We ran r2SCAN-D4/SMD//B3LYP-D4 on aqueous-phase Ge–H scission of GeF3-H by the HF2⁻ ion (extra explicit waters: 3, etchant: 1 M, mechanism: associative) (remark: this method missed its lab check; the change with temperature is unreliable; ωB97M-V's barriers for Ge and SiGe are far above those from measured etch rates) and found that its per-bond log10 TST rate (rate in s⁻¹) for 1 M etchant at T = 80 °C is 6.4.
When Si–O hydrolysis assisted by H3PO4(aq) in borosilicate glass modeled as the SiF3–OB(OH)2 cluster (extra explicit waters: 3, etchant: 1 M, mechanism: associative) is calculated with LC-ωPBE-D3(BJ)/SMD//B3LYP-D4 (remark: this method missed its lab check; the change with temperature is unreliable), the per-bond log10 TST rate (rate in s⁻¹) for 1 M etchant at T = 80 °C is 4.6 and the per-bond log10 TST rate (rate in s⁻¹) for 1 M etchant at T = 160 °C is 4.1.
When the aqueous cleavage of the Si-O bond of SiF-O at a corner of the cube Si8O12, whose other corners bear H (a cluster model of SiO2) by H3PO4 (extra explicit waters: 3, etchant: 1 M, mechanism: associative) is calculated with r2SCAN-D4/SMD//B3LYP-D4 (remark: this method missed its lab check; the change with temperature is unreliable), the per-bond log10 TST rate (rate in s⁻¹) for 1 M etchant at T = 80 °C is 1.3 and the per-bond log10 TST rate (rate in s⁻¹) for 1 M etchant at T = 160 °C is 1.3.
When aqueous-phase scission of the niobium–oxygen bond in NbO(OH)2-ONbO(OH)2 (a molecular model for Nb2O5) by the OH⁻ ion (microsolvated by 3 additional H2O, c(etchant) = 1 mol/L, bond hydrolysis) is calculated with PBE0-D3(BJ)/SMD//B3LYP-D4 (remark: this method missed its lab check; the change with temperature is unreliable; the metal has fewer neighbors than in many solids, so may react far more easily than its film; the metal may hold too few waters; ωB97M-V's barriers on metals are below measured ones; forms with a further bridge, which can be much lower, were left out), the per-bond log10 TST rate (rate in s⁻¹) for 1 M etchant at T = 80 °C is 6.2.
We ran LC-ωPBE-D3(BJ)/SMD//B3LYP-D4 on Si-C bond breaking by aqueous N(CH3)4⁺ OH⁻ etchant in the Si(OH)3-CH3 cluster model of low-k carbon-doped oxide (3 additional explicit water molecules, 1 M preassociated etchant, associative pathway) (remark: this method missed its lab check; the change with temperature is unreliable; B3LYP-D4 and ωB97M-V disagree, so the saddle may be misplaced) and found that its log10 of the Eyring rate constant per bond (s⁻¹) at 80 °C and 1 M preassociated etchant is -8.6.
When the aqueous cleavage of the Ge-O bond of Ge(OH)3-OSiH3 (a cluster model of SiGe's oxide) by HF with H3O⁺ (3 further explicit waters, etchant at 1 mol/L, its parts already together, associative path) is calculated with DLPNO-CCSD(T)/CBS//B3LYP-D4 plus ωB97M-V/SMD solvation (remark: this method missed its lab check; the change with temperature is unreliable), the log10 of the Eyring rate constant per bond (s⁻¹) at 80 °C and 1 M preassociated etchant is 4.0.
When Si-Si bond cleavage in Si(OH)3-SiH3 (a cluster model of silicon) by OH⁻ in aqueous solution (extra explicit waters: 2, etchant: 1 M, mechanism: associative) is calculated with LC-ωPBE-D3(BJ)/SMD//B3LYP-D4 (remark: this method missed its lab check; the change with temperature is unreliable), the per-bond log10 TST rate (rate in s⁻¹) for 1 M etchant at T = 80 °C is 5.6.
We ran PBE0-D3(BJ)/SMD//B3LYP-D4 on the aqueous cleavage of the Si-O bond of Si(SiH3)3-OH (a cluster model of silicon) by HF2⁻ (3 further explicit waters, etchant at 1 mol/L, associative path) (remark: this method missed its lab check; the change with temperature is unreliable) and found that its per-bond log10 TST rate (rate in s⁻¹) for 1 M etchant at T = 80 °C is 2.5.
We ran ωB97M-V/C-PCM//B3LYP-D4 on the cleavage of the Ge-H bond in Ge(GeH3)3-H (Ge cluster model) by aqueous HF2⁻ (3 extra explicit H2O, [etchant] = 1 M, direct route, no adduct) (remark: this method missed its lab check; the change with temperature is unreliable; ωB97M-V's barriers for Ge and SiGe are far above those from measured etch rates) and found that its per-bond log10 TST rate (rate in s⁻¹) for 1 M etchant at T = 80 °C is -9.5.
We ran r2SCAN-D4/SMD//B3LYP-D4 on the aqueous cleavage of the Si-O bond of Si(CH3)(OH)2-OSiH3 (a cluster model of a low-k organosilicate) by water (helped by F⁻) (3 further explicit waters, etchant at 1 mol/L, associative path) (remark: this method missed its lab check; the change with temperature is unreliable; a lower path may exist) and found that its per-bond log10 TST rate (rate in s⁻¹) for 1 M etchant at T = 80 °C is -2.7.
When the aqueous cleavage of the B-F bond of [B(OH)F2-F]⁻ by water (3 further explicit waters, in pure water, dissociative path) is calculated with LC-ωPBE-D3(BJ)/SMD//B3LYP-D4 (remark: this method missed its lab check; the change with temperature is unreliable; rough, as its top isn't a saddle), the per-bond log10 TST rate (rate in s⁻¹) in water alone at T = 80 °C is -2.3 and the per-bond log10 TST rate (rate in s⁻¹) in water alone at T = 160 °C is -0.7.
When the aqueous cleavage of the Si-H bond of Si(SiH3)(PH2)(OH)-H (a cluster model of silicon with phosphorus) by HF2⁻ (extra explicit waters: 3, etchant: 1 M, mechanism: associative) is calculated with DLPNO-CCSD(T)/CBS//B3LYP-D4 plus ωB97M-V/SMD solvation (remark: this method missed its lab check; the change with temperature is unreliable), the per-bond log10 TST rate (rate in s⁻¹) for 1 M etchant at T = 80 °C is 1.9.
We ran r2SCAN-D4/SMD//B3LYP-D4 on the aqueous cleavage of the Si-F bond of Si(SiH3)3-F (a cluster model of silicon after a halogen's etch) by water (helped by F⁻) (extra explicit waters: 3, etchant: 1 M, mechanism: associative) (remark: this method missed its lab check; the change with temperature is unreliable) and found that its per-bond log10 TST rate (rate in s⁻¹) for 1 M etchant at T = 80 °C is 3.7.
When aqueous Si-N acid hydrolysis of Si(NHSiH3)2(NH2)-NHSiH3 (SiN cluster model) with H3O⁺ (extra explicit waters: 3, etchant: 1 M, mechanism: associative) is calculated with ωB97M-V/C-PCM//B3LYP-D4 (remark: this method missed its lab check; the change with temperature is unreliable; ωB97M-V's Si-N barriers are far below those from measured etch rates), the per-bond log10 TST rate (rate in s⁻¹) for 1 M etchant at T = 80 °C is 5.7 and the per-bond log10 TST rate (rate in s⁻¹) for 1 M etchant at T = 160 °C is 6.3.
When HF-induced rupture of the Si–Si bond in the model silicon cluster Si(SiH3)F2-SiH3 in water with HCl present (3 additional explicit water molecules, 1 M preassociated etchant, associative pathway) is calculated with DLPNO-CCSD(T)/CBS//B3LYP-D4 plus ωB97M-V/SMD solvation (remark: this method missed its lab check; the change with temperature is unreliable), the log10 of the Eyring rate constant per bond (s⁻¹) at 80 °C and 1 M preassociated etchant is -5.3.
We ran LC-ωPBE-D3(BJ)/SMD//B3LYP-D4 on the aqueous cleavage of the Si-F bond of Si(OH)3-F by water (helped by NH4⁺) (3 further explicit waters, etchant at 1 mol/L, associative path) (remark: this method missed its lab check; the change with temperature is unreliable) and found that its per-bond log10 TST rate (rate in s⁻¹) for 1 M etchant at T = 80 °C is 0.1.